First-principles data

HSE06 hybrid DFT run on As dangling bond (backed by one As, one Ga and one In) with added F near the interface of Al2O3 on As-terminated In0.5Ga0.5As(001), 0.9 Å into the In0.5Ga0.5As from interface 1, the upper As-terminated (001) face of In0.5Ga0.5As against Al2O3 (remark: one site in one model; the carrier is trapped on other atoms nearby; the site was built around H, so may be tight; a lower structure may be missing; the passivant doesn't stay bonded at the defect; the defect moves or rebonds away from this site; not checked against measurements) finished: binding energy (positive if bound) relative to interstitial F 8.6 Å into the In0.5Ga0.5As (Fermi level at the VBM of In0.5Ga0.5As) = 2.22 eV